First-principles data

Ba2SrMg2As4 [C2/m] | HSE06 | mixing energy relative to Ba3Mg2As4 and Sr3Mg2As4 in the C2/m structure -14.49 meV per atom